r2SCAN meta-GGA gives the (110) surface of Fe2VAl (space group Fm-3m) (remark: on (110), nearest to Fe) an energy of H2's fragments side by side in r2SCAN of -2.12 eV.